Relaxed structures from a DFT study of Cl on C's site at the C core of the Frank partial of vacancy type in SiC (P63mc)

They can include metastable forms and reference structures, such as a clean host or a free molecule. Learned potentials proposed many of the starting structures, and made any amorphous part.

The defect in the dipole's cell (C359ClSi360, charge -1), relaxed in r2SCAN:
720
Lattice="15.9459 -19.0004 0.0069 16.0182 19.0004 0.1043 0 0 12.3107" pbc="T T T"
C 17.716 -11.634 0.034
C 15.935 -9.072 0.034
C 14.196 -6.489 0.034
C 5.397 4.866 0.031
Si 21.264 -10.875 0.055
C 21.252 -8.989 0.058
Si 19.473 -8.429 0.052
Si 24.798 -8.032 0.068
C 19.48 -6.543 0.064
Si 15.983 -5.928 0.053
Si 21.235 -5.858 0.07
C 16.031 -4.059 0.076
C 21.252 -3.996 0.084
Si 17.796 -3.435 0.087
Si 12.554 -3.335 0.055
C 17.874 -1.564 0.115
C 12.693 -1.509 0.105
Si 10.984 -0.863 0.119
Si 16.138 -0.934 0.117
Si 21.356 -0.905 0.122
C 16.123 0.93 0.143
Si 14.392 1.55 0.149
C 8.991 2.908 0.118
C 14.292 3.411 0.124
C 19.489 3.418 0.123
Si 10.738 3.76 0.123
Si 21.251 3.974 0.121
Si 16.032 4.055 0.119
C 10.692 5.617 0.099
Si 7.122 5.757 0.07
C 21.275 5.84 0.099
C 16.009 5.928 0.104
Si 12.461 6.381 0.1
Si 17.772 6.564 0.101
C 7.127 7.664 0.068
C 12.469 8.258 0.087
C 17.767 8.456 0.088
Si 10.661 8.69 0.082
Si 15.991 9.074 0.087
C 10.662 10.569 0.069
C 11.042 0.923 0.183
C 21.256 0.917 0.224
Si 9.221 1.057 0.191
Si 19.533 1.546 0.165
C 8.029 -3.453 1.43
C 25.277 0.461 1.441
C 16.783 -16.754 1.516
C 13.235 -14.038 1.527
Si 15.031 -13.489 1.541
C 9.732 -11.107 1.528
Si 13.286 -10.826 1.547
C 7.946 -8.407 1.509
Si 11.515 -8.154 1.536
C 11.52 -6.268 1.539
C 6.158 -5.719 1.501
Si 7.984 -5.328 1.487
C 2.617 -2.913 1.491
Si 4.444 -2.326 1.496
Si 0.77 0.319 1.481
Si 27.185 0.525 1.539
Si 2.667 2.877 1.522
C 18.619 -14.196 1.554
Si 20.403 -13.502 1.569
C 15.042 -11.569 1.558
C 20.399 -11.575 1.584
Si 18.605 -10.989 1.576
C 18.596 -9.091 1.586
C 13.266 -8.931 1.555
C 23.924 -8.739 1.606
Si 16.828 -8.454 1.578
Si 22.117 -8.297 1.6
C 16.843 -6.565 1.592
C 22.116 -6.432 1.608
Si 18.61 -5.932 1.604
Si 13.34 -5.833 1.572
Si 23.864 -5.703 1.605
C 18.646 -4.062 1.622
C 13.397 -3.983 1.598
C 23.841 -3.887 1.603
Si 15.183 -3.417 1.616
Si 20.397 -3.399 1.627
Si 9.848 -3.05 1.558
Si 25.491 -2.965 1.602
C 29.104 -2.935 1.593
C 15.273 -1.553 1.649
Si 24.224 -1.086 1.565
C 4.428 -0.359 1.554
C 30.882 -0.308 1.586
C 6.329 2.355 1.606
C 27.369 2.519 1.594
Si 29.186 3.023 1.61
Si 8.036 3.329 1.645
Si 23.879 3.786 1.591
C 8.025 5.235 1.626
C 23.934 5.638 1.604
C 13.369 5.841 1.641
C 18.639 5.926 1.643
Si 25.754 5.992 1.62
Si 9.775 6.107 1.634
Si 15.125 6.534 1.64
Si 20.417 6.493 1.637
C 9.796 7.989 1.622
Si 7.981 8.385 1.608
C 15.121 8.421 1.628
C 20.415 8.377 1.626
Si 23.993 8.703 1.618
Si 13.328 8.943 1.625
Si 18.652 9.062 1.629
C 13.317 10.842 1.612
C 18.634 10.958 1.622
Si 11.508 11.305 1.607
Si 22.194 11.378 1.618
Si 16.852 11.626 1.615
C 11.492 13.218 1.599
C 16.831 13.547 1.606
Si 13.212 14.09 1.597
Si 18.625 14.159 1.603
Si 14.963 16.753 1.588
C 20.49 -1.543 1.656
C 10.021 -1.219 1.686
Si 13.544 -0.917 1.658
Si 18.734 -0.934 1.657
C 13.555 0.925 1.688
C 18.686 0.927 1.696
Si 11.812 1.5 1.717
Si 16.957 1.56 1.679
C 11.674 3.319 1.668
C 16.894 3.437 1.659
C 22.093 3.352 1.663
Si 13.407 3.989 1.66
Si 18.643 4.049 1.659
C 8.826 -0.166 1.819
Si 22.181 1.496 1.792
Si 6.092 0.458 2.125
C 7.52 -0.735 2.259
Si 7.227 -2.55 2.888
Si 24.468 1.264 2.939
C 14.04 -16.693 3.044
C 8.844 -5.993 3.038
Si 5.317 -4.955 3.036
C 5.366 -2.988 3.019
C 1.646 -0.328 3.036
Si 15.869 -16.099 3.058
C 15.913 -14.171 3.079
Si 17.71 -13.551 3.095
Si 12.382 -13.303 3.068
C 17.717 -11.63 3.111
C 12.386 -11.387 3.083
Si 15.941 -10.968 3.101
Si 21.259 -10.871 3.133
Si 10.639 -10.581 3.07
C 15.934 -9.071 3.111
C 21.249 -8.986 3.135
C 10.606 -8.689 3.073
Si 14.178 -8.367 3.099
Si 19.47 -8.427 3.13
Si 24.797 -8.032 3.146
Si 8.852 -7.883 3.054
C 14.195 -6.488 3.112
C 19.479 -6.541 3.141
C 24.798 -6.164 3.144
Si 15.982 -5.927 3.13
Si 21.235 -5.859 3.148
Si 10.668 -5.59 3.085
Si 26.517 -5.258 3.144
C 10.715 -3.727 3.111
Si 12.555 -3.344 3.144
Si 22.99 -3.308 3.141
C 26.488 -3.333 3.14
Si 28.153 -2.329 3.128
C 23.154 -1.418 3.125
C 28.064 -0.273 3.095
Si 3.45 0.301 3.057
Si 29.948 0.352 3.123
C 3.559 2.253 3.079
Si 5.36 3.006 3.12
C 24.703 3.093 3.115
Si 26.542 3.316 3.138
C 5.359 4.932 3.121
C 7.123 7.672 3.147
C 10.661 10.568 3.146
Si 14.17 11.552 3.15
C 14.14 13.491 3.139
C 19.529 13.503 3.142
Si 15.918 14.184 3.141
C 15.887 16.11 3.131
Si 17.703 16.745 3.131
C 16.03 -4.058 3.153
C 21.252 -3.997 3.161
Si 17.796 -3.435 3.163
C 17.872 -1.564 3.19
C 12.701 -1.519 3.208
Si 10.992 -0.887 3.232
Si 16.134 -0.934 3.191
Si 21.357 -0.906 3.199
C 16.118 0.93 3.214
Si 14.384 1.548 3.218
Si 19.537 1.546 3.24
C 8.965 2.852 3.191
C 14.293 3.409 3.197
C 19.491 3.418 3.2
Si 10.724 3.743 3.197
Si 21.253 3.974 3.199
Si 16.033 4.054 3.194
C 26.604 5.244 3.159
C 10.682 5.605 3.176
Si 7.11 5.771 3.152
C 21.276 5.84 3.177
C 16.009 5.928 3.181
Si 23.076 6.314 3.151
Si 12.455 6.375 3.177
Si 17.771 6.563 3.18
C 23.076 8.191 3.156
C 12.465 8.254 3.165
C 17.765 8.455 3.169
Si 10.658 8.689 3.159
Si 21.319 8.937 3.164
Si 15.99 9.074 3.165
C 21.299 10.827 3.159
C 15.97 10.977 3.155
Si 19.537 11.576 3.153
C 11.016 0.904 3.271
C 21.26 0.917 3.301
Si 9.189 0.987 3.345
Si 7.975 -5.246 4.549
C 8.011 -3.343 4.479
Si 6.039 0.468 4.454
C 25.276 0.461 4.519
C 16.765 -16.75 4.604
C 18.607 -14.184 4.641
C 13.235 -14.038 4.606
Si 15.031 -13.489 4.62
C 15.043 -11.569 4.636
C 9.732 -11.105 4.606
Si 13.287 -10.826 4.625
C 13.268 -8.932 4.634
C 7.943 -8.404 4.59
Si 11.517 -8.156 4.618
C 11.525 -6.274 4.625
C 6.167 -5.685 4.574
Si 9.825 -3.021 4.65
C 2.612 -2.905 4.561
Si 4.431 -2.287 4.562
Si 24.224 -1.086 4.642
C 4.319 -0.349 4.607
Si 0.741 0.324 4.58
Si 27.183 0.525 4.618
Si 2.639 2.892 4.618
Si 20.386 -13.477 4.667
C 20.393 -11.56 4.672
Si 18.6 -10.983 4.657
C 18.593 -9.086 4.664
C 23.923 -8.737 4.684
Si 16.826 -8.451 4.656
Si 22.116 -8.296 4.679
C 16.842 -6.564 4.669
C 22.115 -6.431 4.685
Si 18.609 -5.932 4.681
Si 13.343 -5.835 4.653
Si 23.863 -5.703 4.683
C 18.646 -4.062 4.699
C 13.402 -3.987 4.682
C 23.841 -3.887 4.681
Si 15.187 -3.417 4.696
Si 20.398 -3.4 4.704
Si 25.49 -2.965 4.68
C 29.101 -2.936 4.672
C 15.284 -1.554 4.73
C 20.491 -1.544 4.732
Si 13.56 -0.916 4.74
Si 18.735 -0.935 4.732
C 30.868 -0.308 4.673
Si 16.962 1.56 4.749
C 6.277 2.43 4.676
C 27.369 2.519 4.673
Si 29.185 3.023 4.69
Si 8.017 3.327 4.716
C 11.677 3.32 4.734
C 16.897 3.437 4.733
C 22.094 3.352 4.741
Si 23.88 3.786 4.669
Si 13.411 3.99 4.731
Si 18.645 4.049 4.735
C 8.021 5.235 4.697
C 23.934 5.638 4.682
C 13.37 5.841 4.717
C 18.641 5.926 4.72
Si 25.754 5.993 4.698
Si 9.772 6.107 4.709
Si 15.126 6.535 4.717
Si 20.417 6.495 4.714
C 9.794 7.989 4.698
Si 7.979 8.389 4.685
C 15.12 8.421 4.706
C 20.415 8.38 4.704
Si 23.992 8.706 4.698
Si 13.327 8.943 4.701
Si 18.655 9.07 4.703
C 13.316 10.842 4.69
C 18.639 10.971 4.693
Si 11.508 11.305 4.684
Si 22.201 11.401 4.691
Si 16.855 11.63 4.69
C 11.491 13.218 4.677
C 16.836 13.551 4.68
Si 13.211 14.09 4.676
Si 18.632 14.172 4.678
Si 14.957 16.753 4.669
C 9.947 -1.185 4.795
C 13.56 0.927 4.759
C 18.69 0.927 4.769
Si 11.816 1.503 4.788
Si 22.18 1.496 4.871
C 8.729 -0.063 4.984
C 7.25 -0.53 5.507
Si 7.165 -2.487 5.936
Si 24.467 1.264 6.018
C 14.036 -16.693 6.127
Si 15.863 -16.097 6.146
Si 12.382 -13.302 6.146
Si 10.637 -10.577 6.148
Si 8.848 -7.862 6.125
C 8.837 -5.961 6.101
Si 5.312 -4.948 6.106
C 5.341 -2.997 6.079
C 1.658 -0.321 6.122
Si 3.474 0.314 6.133
C 15.91 -14.169 6.162
Si 17.706 -13.548 6.182
C 17.715 -11.628 6.193
C 12.385 -11.385 6.16
Si 15.94 -10.967 6.181
Si 21.258 -10.866 6.216
C 15.934 -9.071 6.19
C 21.249 -8.983 6.216
C 10.602 -8.683 6.152
Si 14.178 -8.367 6.178
Si 19.47 -8.425 6.208
Si 24.797 -8.031 6.224
C 14.197 -6.489 6.192
C 19.478 -6.54 6.219
C 24.797 -6.163 6.222
Si 15.983 -5.928 6.209
Si 21.235 -5.858 6.226
Si 10.665 -5.577 6.16
Si 26.517 -5.258 6.222
C 16.032 -4.059 6.232
C 21.251 -3.996 6.239
C 10.716 -3.711 6.187
Si 17.798 -3.435 6.242
Si 12.556 -3.337 6.22
Si 22.99 -3.308 6.219
C 26.487 -3.333 6.219
Si 28.151 -2.329 6.208
C 23.154 -1.417 6.203
C 28.059 -0.273 6.175
Si 29.942 0.352 6.209
C 3.557 2.258 6.158
Si 5.362 2.994 6.194
C 24.702 3.093 6.194
Si 26.542 3.316 6.217
C 5.357 4.93 6.207
C 26.604 5.244 6.236
C 10.688 5.612 6.249
Si 7.106 5.775 6.226
Si 23.075 6.315 6.228
C 7.121 7.675 6.222
C 23.074 8.192 6.234
C 12.466 8.257 6.242
C 17.767 8.46 6.243
Si 10.659 8.69 6.235
Si 21.32 8.944 6.239
Si 15.991 9.077 6.241
C 10.661 10.569 6.224
C 21.302 10.839 6.231
C 15.972 10.98 6.23
Si 14.172 11.554 6.226
Si 19.537 11.582 6.229
C 14.143 13.493 6.216
C 19.528 13.505 6.217
Si 15.922 14.186 6.217
C 15.892 16.113 6.209
Si 17.709 16.753 6.211
C 17.879 -1.565 6.268
C 12.702 -1.511 6.278
Si 10.996 -0.866 6.301
Si 16.144 -0.934 6.268
Si 21.356 -0.906 6.276
C 11.043 0.924 6.348
C 16.134 0.929 6.283
Si 19.534 1.545 6.318
Si 14.408 1.552 6.281
C 8.987 2.874 6.253
C 14.301 3.412 6.267
C 19.49 3.418 6.278
Si 10.738 3.753 6.265
Si 21.252 3.974 6.277
Si 16.039 4.057 6.269
C 21.276 5.84 6.254
C 16.012 5.93 6.256
Si 12.459 6.38 6.252
Si 17.774 6.567 6.255
C 21.257 0.917 6.379
Si 9.217 1.021 6.432
Si 6.312 0.275 7.39
C 8.004 -3.309 7.543
C 6.168 -5.678 7.648
Si 7.972 -5.225 7.613
C 2.625 -2.901 7.638
Si 4.452 -2.297 7.618
C 4.477 -0.348 7.592
C 25.274 0.462 7.598
C 16.773 -16.75 7.686
C 18.612 -14.19 7.723
C 13.233 -14.038 7.685
Si 15.029 -13.488 7.701
C 15.041 -11.568 7.715
C 9.73 -11.105 7.683
Si 18.602 -10.985 7.738
Si 13.285 -10.824 7.703
C 18.595 -9.088 7.743
C 13.266 -8.93 7.711
Si 16.828 -8.452 7.734
C 7.943 -8.398 7.662
Si 11.515 -8.151 7.695
C 16.843 -6.565 7.747
C 11.521 -6.265 7.702
Si 13.342 -5.832 7.73
Si 9.828 -3.001 7.718
C 29.104 -2.935 7.75
Si 24.223 -1.086 7.721
Si 0.758 0.322 7.662
Si 27.182 0.525 7.698
C 6.347 2.322 7.679
Si 2.654 2.884 7.701
Si 23.879 3.785 7.746
Si 14.962 16.755 7.748
Si 20.394 -13.49 7.75
C 20.396 -11.566 7.755
C 23.923 -8.737 7.762
Si 22.116 -8.295 7.758
C 22.116 -6.43 7.764
Si 18.61 -5.932 7.76
Si 23.863 -5.702 7.761
C 18.647 -4.062 7.778
C 13.4 -3.983 7.759
C 23.841 -3.886 7.759
Si 15.188 -3.417 7.774
Si 20.398 -3.399 7.782
Si 25.49 -2.964 7.759
C 15.291 -1.556 7.804
C 20.492 -1.543 7.81
Si 13.57 -0.913 7.811
Si 18.736 -0.935 7.811
C 30.874 -0.307 7.752
C 13.61 0.928 7.819
C 18.687 0.927 7.849
Si 11.891 1.524 7.832
Si 16.959 1.56 7.83
C 27.367 2.519 7.752
Si 29.183 3.023 7.771
Si 8.047 3.346 7.765
C 11.7 3.337 7.8
C 16.894 3.438 7.812
C 22.092 3.352 7.819
Si 13.426 4 7.803
Si 18.644 4.049 7.813
C 8.025 5.247 7.764
C 23.934 5.638 7.759
C 13.379 5.85 7.792
C 18.64 5.926 7.796
Si 25.753 5.994 7.775
Si 9.779 6.113 7.782
Si 15.131 6.539 7.792
Si 20.417 6.496 7.79
C 9.796 7.993 7.775
Si 7.98 8.388 7.763
C 15.123 8.424 7.781
C 20.415 8.381 7.777
Si 23.992 8.709 7.772
Si 13.33 8.947 7.778
Si 18.655 9.07 7.779
C 13.317 10.844 7.766
C 18.639 10.971 7.769
Si 11.508 11.306 7.761
Si 22.202 11.406 7.766
Si 16.856 11.631 7.767
C 11.492 13.218 7.754
C 16.839 13.554 7.757
Si 13.212 14.091 7.752
Si 18.636 14.174 7.755
C 9.991 -1.17 7.863
Si 22.178 1.496 7.949
C 8.818 -0.056 8.069
C 7.379 -0.552 8.659
Si 7.178 -2.515 9.033
Si 24.465 1.264 9.097
C 14.04 -16.692 9.205
Si 15.87 -16.099 9.223
C 15.912 -14.17 9.24
Si 12.38 -13.301 9.224
C 12.384 -11.385 9.238
Si 10.637 -10.578 9.224
C 10.602 -8.685 9.227
Si 8.85 -7.868 9.196
C 8.838 -5.967 9.166
Si 10.663 -5.569 9.236
Si 5.313 -4.956 9.183
C 5.351 -3.004 9.153
C 1.714 -0.326 9.174
Si 3.592 0.289 9.197
C 3.603 2.235 9.227
Si 5.42 2.906 9.241
Si 17.709 -13.553 9.259
C 17.715 -11.632 9.271
Si 15.941 -10.968 9.259
Si 21.262 -10.871 9.294
C 15.935 -9.072 9.267
C 21.251 -8.986 9.294
Si 14.179 -8.367 9.255
Si 19.472 -8.427 9.286
Si 24.798 -8.031 9.302
C 14.197 -6.489 9.268
C 19.48 -6.542 9.298
C 24.798 -6.163 9.299
Si 15.983 -5.928 9.287
Si 21.235 -5.858 9.304
Si 26.518 -5.258 9.3
C 16.033 -4.059 9.31
C 21.251 -3.996 9.317
C 10.702 -3.697 9.266
Si 17.798 -3.435 9.32
Si 12.553 -3.333 9.298
Si 22.99 -3.308 9.297
C 26.489 -3.332 9.297
Si 28.154 -2.328 9.286
C 17.878 -1.565 9.346
C 23.153 -1.417 9.281
Si 16.143 -0.934 9.347
C 28.064 -0.272 9.254
Si 29.952 0.352 9.287
C 9.037 2.946 9.302
C 24.701 3.093 9.271
Si 26.541 3.317 9.295
Si 10.77 3.784 9.334
C 5.389 4.879 9.27
C 26.603 5.244 9.314
C 10.705 5.631 9.324
Si 7.118 5.765 9.302
C 21.275 5.84 9.331
C 16.011 5.929 9.335
Si 23.075 6.315 9.304
Si 12.469 6.389 9.329
Si 17.772 6.564 9.332
C 7.125 7.669 9.3
C 23.075 8.192 9.308
C 12.471 8.263 9.319
C 17.766 8.456 9.318
Si 10.662 8.692 9.313
Si 21.319 8.94 9.313
Si 15.991 9.076 9.318
C 10.663 10.57 9.301
C 21.3 10.832 9.303
C 15.971 10.978 9.306
Si 14.172 11.555 9.303
Si 19.536 11.576 9.306
C 14.143 13.494 9.292
C 19.527 13.5 9.296
Si 15.923 14.187 9.293
C 15.899 16.114 9.285
Si 17.724 16.752 9.287
C 12.72 -1.512 9.353
Si 21.355 -0.906 9.355
Si 11.023 -0.85 9.366
C 11.174 0.937 9.376
C 16.128 0.93 9.37
Si 9.408 1.154 9.413
Si 19.532 1.546 9.397
Si 14.4 1.552 9.371
C 14.294 3.413 9.351
C 19.488 3.418 9.356
Si 21.251 3.974 9.354
Si 16.035 4.056 9.35
C 21.255 0.917 9.457
Si 6.929 0.34 10.378
C 7.991 -3.371 10.635
C 7.944 -8.405 10.737
C 6.159 -5.709 10.727
Si 7.976 -5.288 10.688
C 2.621 -2.923 10.719
Si 4.45 -2.311 10.696
C 4.486 -0.394 10.68
Si 0.799 0.318 10.725
C 25.275 0.462 10.675
C 16.791 -16.754 10.756
C 18.622 -14.2 10.793
C 13.233 -14.038 10.761
Si 15.029 -13.488 10.777
Si 20.411 -13.518 10.814
C 15.041 -11.568 10.792
C 20.403 -11.584 10.825
C 9.731 -11.106 10.76
Si 18.608 -10.993 10.812
Si 13.285 -10.825 10.78
C 18.598 -9.093 10.82
C 13.266 -8.931 10.788
C 23.924 -8.739 10.84
Si 16.83 -8.455 10.811
Si 22.118 -8.296 10.834
Si 11.515 -8.154 10.769
C 16.844 -6.566 10.825
C 22.117 -6.431 10.841
C 11.522 -6.27 10.773
Si 18.61 -5.932 10.837
Si 13.342 -5.834 10.805
Si 23.864 -5.702 10.838
C 13.401 -3.985 10.832
C 23.841 -3.886 10.837
Si 15.188 -3.417 10.85
Si 9.801 -2.972 10.792
Si 25.491 -2.964 10.836
C 29.108 -2.934 10.827
Si 24.224 -1.086 10.798
C 30.897 -0.307 10.825
Si 27.183 0.525 10.774
C 6.45 2.31 10.752
C 27.368 2.519 10.829
Si 2.679 2.871 10.765
Si 29.184 3.023 10.846
Si 8.091 3.357 10.85
Si 23.878 3.786 10.824
C 8.045 5.251 10.845
C 23.933 5.638 10.837
Si 7.983 8.385 10.841
Si 23.993 8.704 10.848
C 13.318 10.844 10.845
C 18.634 10.957 10.841
Si 11.509 11.306 10.84
Si 22.197 11.384 10.842
Si 16.852 11.626 10.844
C 11.493 13.219 10.832
C 16.831 13.545 10.833
Si 13.214 14.092 10.83
Si 18.625 14.159 10.832
Si 14.969 16.755 10.824
C 18.646 -4.062 10.856
Si 20.397 -3.399 10.861
C 15.29 -1.554 10.884
C 20.49 -1.543 10.889
C 9.92 -1.104 10.883
Si 13.569 -0.912 10.892
Si 18.734 -0.935 10.891
C 8.855 0.226 10.892
C 13.588 0.93 10.923
C 18.685 0.927 10.929
Si 11.856 1.517 10.946
Si 16.956 1.56 10.913
C 11.681 3.333 10.896
C 16.892 3.438 10.892
C 22.092 3.352 10.896
Si 13.415 3.995 10.891
Si 18.642 4.049 10.892
C 13.375 5.846 10.873
C 18.639 5.926 10.875
Si 25.753 5.993 10.853
Si 9.788 6.116 10.862
Si 15.129 6.537 10.872
Si 20.417 6.494 10.868
C 9.8 7.995 10.853
C 15.123 8.423 10.86
C 20.415 8.378 10.854
Si 13.331 8.947 10.857
Si 18.652 9.062 10.854
Si 22.178 1.496 11.026
Si 7.12 -2.95 12.201
Cl 6.827 -0.853 12.192
Si 3.614 0.288 12.242
Si 24.466 1.264 12.174
C 14.042 -16.693 12.277
Si 15.874 -16.1 12.291
C 15.914 -14.172 12.312
Si 17.713 -13.555 12.328
Si 12.381 -13.302 12.301
C 12.385 -11.387 12.315
Si 15.942 -10.969 12.334
Si 10.638 -10.582 12.302
C 10.605 -8.69 12.304
Si 14.179 -8.367 12.332
Si 8.853 -7.883 12.276
C 8.841 -5.99 12.251
Si 10.664 -5.579 12.302
Si 5.254 -5.052 12.269
C 10.71 -3.705 12.318
C 5.279 -3.151 12.254
C 1.728 -0.329 12.265
C 28.066 -0.272 12.327
C 3.615 2.23 12.295
Si 5.438 2.881 12.318
C 24.702 3.093 12.349
C 24.799 -6.164 12.377
Si 26.518 -5.258 12.377
Si 22.99 -3.308 12.375
C 26.489 -3.333 12.373
Si 28.155 -2.328 12.361
C 23.153 -1.417 12.359
Si 29.955 0.352 12.355
Si 26.541 3.316 12.371
C 26.603 5.244 12.391
Si 23.075 6.314 12.383
C 23.075 8.191 12.387
Si 21.318 8.935 12.393
C 21.295 10.824 12.385
C 15.971 10.976 12.387
Si 19.516 11.549 12.385
Si 14.172 11.554 12.382
C 14.143 13.493 12.372
C 19.484 13.45 12.376
Si 15.923 14.185 12.372
C 15.901 16.113 12.364
Si 17.727 16.748 12.361
